formula  case  method  remark  E_seg of Ce from mid-film, negative = favorable [eV per Ce]
freestanding (001)-oriented monoclinic Hf0.5Zr0.5O2 (P21/c) thin film with a thickness of 6 cation layers  Hf and Zr in alternate planes, 2×1 cell, bare, doped with 1 Ce for Hf per 53 Å² cell, dopants in the outermost cation layer at the face with the lower vacuum level before doping  r2SCAN on r2SCAN+rVV10 geometries  the same calculation in r2SCAN+rVV10 missed its lab check  -1.008
substrate-free ZrO2 film with a thickness of 6 cation layers, cut parallel to the (100) plane of the polar Pca21 crystal  polar axis c, 1×2 cell, bare, 1 Ce for Zr per 51 Å² cell, dopants in the outermost cation layer  one-shot HSE06 on r2SCAN+rVV10 orbitals and geometries  the same calculation in r2SCAN+rVV10 missed its lab check; the doped film is only metastable with the dopants in the middle  -0.783